{"compound": "trigonal In2GaS4", "space_group": "No. 156", "system": "neutral S monovacancy (next to 3 In), 28-site supercell, all Δμ = 0 relative to the elemental phases", "method": "SevenNet-0 (machine-learned potential)", "remark": "doubtful: it includes the strain energy of another functional's geometry", "formation energy [eV]": 0.1}
{"compound": "monoclinic In4S5Se", "space_group": "No. 5", "system": "neutral Se on the S site (site 1 of 3), 40-site supercell, all Δμ = 0 relative to the elemental phases", "method": "r2SCAN+D3(BJ)-ATM", "formation energy [eV]": 0.4}
{"compound": "R8 silicon", "space_group": "No. 148", "system": "neutral vacancy (site 1 of 2), 32-site supercell, all Δμ = 0 relative to the elemental phases", "method": "SCC-DFTB (tight binding)", "formation energy [eV]": 1.7}
{"compound": "hexagonal In2MnFeO6", "space_group": "No. 187", "system": "neutral O monovacancy (next to 3 Fe), 30-site supercell, all Δμ = 0 relative to the elemental phases", "method": "LDA", "remark": "doubtful: it includes the strain energy of another functional's geometry", "formation energy [eV]": 3.4}
{"compound": "beta-HgS", "space_group": "F-43m", "system": "neutral S interstitial, 32-atom cell, Hg-rich", "method": "r2SCAN+D3(BJ)", "remark": "doubtful: it includes the strain energy of another functional's geometry", "formation energy [eV]": 1.6}
{"compound": "B2 CoAl", "space_group": "Pm-3m", "system": "neutral Al vacancy, 32-atom cell, Al-rich", "method": "SevenNet-0 (machine-learned potential)", "formation energy [eV]": 3.3}
{"compound": "cubic Hf2Mn", "space_group": "No. 227", "system": "neutral Hf monovacancy (14-fold site), in the hafnium-rich limit, using a cell of 24 atoms", "method": "LDA", "remark": "doubtful: it includes the strain energy of another functional's geometry", "formation energy [eV]": 3.9}
{"compound": "CoNi3Si8", "space_group": "Pm-3m", "system": "neutral Co interstitial, 24-atom cell, from the pure elements", "method": "vdW-DF2", "remark": "doubtful: it includes the strain energy of another functional's geometry", "formation energy [eV]": 1.1}
{"compound": "monoclinic ZrTi3Si4", "space_group": "No. 6", "system": "neutral Zr on the Ti site (site 2 of 3), 32-site supercell, all Δμ = 0 relative to the elemental phases", "method": "SevenNet-0 (machine-learned potential)", "formation energy [eV]": 0.0}
{"compound": "hexagonal dihafnium sulfide", "space_group": "No. 194", "system": "neutral C interstitial, in the hafnium-rich limit, using a cell of 24 atoms", "method": "PW91", "remark": "doubtful: it includes the strain energy of another functional's geometry", "formation energy [eV]": -1.7}
{"compound": "tetragonal lanthanum copper oxysulfide", "space_group": "No. 129", "system": "neutral H interstitial, +1% biaxial (001) strain, 32-atom supercell, elemental reference states", "method": "GGA-PBEsol", "formation energy [eV]": 2.1}
{"compound": "orthorhombic SnGeO4", "space_group": "No. 31", "system": "neutral Ge monovacancy, 24-site supercell, all Δμ = 0 relative to the elemental phases", "method": "GGA-PBEsol", "formation energy [eV]": 11.6}
{"compound": "layered lithium niobite", "system": "neutral H interstitial, +1% biaxial (0001) strain, 32-atom supercell, elemental reference states", "method": "SevenNet-l3i5 (machine-learned potential)", "formation energy [eV]": 1.9}
{"compound": "B20 CoSi", "space_group": "P213", "system": "neutral Si vacancy, 32-atom cell, Co-rich", "method": "GGA-PBE", "remark": "doubtful: it includes the strain energy of another functional's geometry", "formation energy [eV]": 1.3}
{"compound": "rhombohedral SnSi4C5", "space_group": "No. 160", "system": "neutral Sn on the Si site (site 3 of 4), 30-site supercell, all Δμ = 0 relative to the elemental phases", "method": "optB88-vdW", "remark": "doubtful: it includes the strain energy of another functional's geometry", "formation energy [eV]": 2.7}
{"compound": "tetragonal Ba2HfNbO6", "space_group": "No. 123", "system": "neutral O monovacancy (next to 1 Hf and 1 Nb), 30-site supercell, all Δμ = 0 relative to the elemental phases", "method": "SevenNet-l3i5 (machine-learned potential)", "formation energy [eV]": 6.2}
{"compound": "orthorhombic YAlSi", "space_group": "No. 63", "system": "neutral Y on the Al site, 36-site supercell, all Δμ = 0 relative to the elemental phases", "method": "PET-OMat-S (machine-learned potential)", "formation energy [eV]": 0.7}
{"compound": "tetragonal KIn2Ga2", "space_group": "No. 139", "system": "neutral K on the In site, 25-site supercell, all Δμ = 0 relative to the elemental phases", "method": "GGA-PBEsol", "formation energy [eV]": 1.2}
{"compound": "rhombohedral B5P3As2", "space_group": "No. 160", "system": "neutral B interstitial, 40-site supercell, all Δμ = 0 relative to the elemental phases", "method": "vdW-DF-cx", "remark": "doubtful: it includes the strain energy of another functional's geometry", "formation energy [eV]": 4.9}
{"compound": "orthorhombic W3GeSi5", "space_group": "No. 42", "system": "neutral Si monovacancy (next to 1 Ge, 4 Si and 5 W), 27-site supercell, all Δμ = 0 relative to the elemental phases", "method": "LDA", "remark": "doubtful: it includes the strain energy of another functional's geometry", "formation energy [eV]": 2.8}
{"compound": "tetragonal CaRu2Ge2", "space_group": "No. 139", "system": "neutral Ge monovacancy, 25-site supercell, all Δμ = 0 relative to the elemental phases", "method": "PET-OMat-S (machine-learned potential)", "formation energy [eV]": 3.8}
{"compound": "monoclinic PtPd5Si3", "space_group": "No. 8", "system": "neutral Pd monovacancy (site 3 of 3), 27-site supercell, all Δμ = 0 relative to the elemental phases", "method": "RPBE", "remark": "doubtful: it includes the strain energy of another functional's geometry", "formation energy [eV]": 1.2}
{"compound": "Ti5Se4", "space_group": "I4/m", "system": "neutral C interstitial, 27-atom cell, Ti-rich", "method": "GGA-PBEsol", "remark": "doubtful: it includes the strain energy of another functional's geometry", "formation energy [eV]": 1.5}
{"compound": "cubic Laves phase CaRh2", "system": "neutral Rh on the Ca site, in the calcium-rich limit, using a cell of 24 atoms", "method": "r²SCAN", "formation energy [eV]": 3.4}